- lanthanum iron aluminum oxide La2FeAlO6 [P4/mmm]: PBE wavenumber of the lowest-lying optical phonon at the Brillouin zone centre (negative if imaginary) 71.95 cm-1
- indium gallium arsenide In2GaAs3 [Imm2]: PBE wavenumber of the lowest-lying optical phonon at the Brillouin zone centre (negative if imaginary) 52.47 cm-1
- intermetallic NiPtAl6 [P-6m2]: EAM (force field) wavenumber of the lowest-lying optical phonon at the Brillouin zone centre (negative if imaginary) -30.38 cm-1
- dhcp aluminium, under biaxial strain of +3% in the (0001) plane: PBE wavenumber of the lowest-lying optical phonon at the Brillouin zone centre (negative if imaginary) 88.03 cm-1
- As5Ga5InP [Cm]: MACE-MPA-0+D3(BJ) (machine-learned potential) wavenumber of the lowest-lying optical phonon at the Brillouin zone centre (negative if imaginary) 54.86 cm-1
- CaLiNbO6Pb [F-43m]: PBEsol wavenumber of the lowest-lying optical phonon at the Brillouin zone centre (negative if imaginary) -217.7 cm-1
- Zr2S3Se [P3m1]: LDA wavenumber of the lowest-lying optical phonon at the Brillouin zone centre (negative if imaginary) 31.94 cm-1
- AgAu2 [Immm], -1.5% biaxial strain in the (001) plane: EAM (force field) wavenumber of the lowest-lying optical phonon at the Brillouin zone centre (negative if imaginary) 73.88 cm-1
- CuPt-ordered AsGa2P, under biaxial strain of +1% in the (0001) plane: PBEsol wavenumber of the lowest-lying optical phonon at the Brillouin zone centre (negative if imaginary) 67.17 cm-1
- SSbScTe2 [Cm]: PET-OMAD-S (machine-learned potential) wavenumber of the lowest-lying optical phonon at the Brillouin zone centre (negative if imaginary) 44.51 cm-1
- rock-salt lanthanum monoarsenide, under biaxial strain of -2.4% in the (001) plane: CHGNet 0.3.0 (machine-learned potential) wavenumber of the lowest-lying optical phonon at the Brillouin zone centre (negative if imaginary) 67.72 cm-1
- iron nickel telluride FeNiTe2 [P-3m1]: PBEsol wavenumber of the lowest-lying optical phonon at the Brillouin zone centre (negative if imaginary) 96.14 cm-1